Simulation summary

an O dangling bond (backed by one Al) with added H near the interface of amorphous Al2O3 on monolayer MoS2 (0.3 Å from interface 2 on the amorphous Al2O3 side) was studied in HSE06+D3(BJ) (remark: one site in one model; a nearby site is lower; a lower state of another sort isn't counted; includes a wider rearrangement of the stack; a lower structure may be missing; not checked against measurements), where its binding energy (positive if bound) relative to interstitial H 6.5 Å into the amorphous Al2O3 (Fermi level at the CBM of monolayer MoS2) equals 2.06 eV.